[DFT-PBEsol] Ta4CN (No. 149): unit cell dimension a = 5.315 Å, unit-cell edge length c = 9.825 Å, density = 15.54 g/cm³, mean NN distance = 2.155 Å, shortest Ta nearest-neighbour distance = 2.153 Å, longest Ta–neighbour distance in the first coordination sphere = 2.163 Å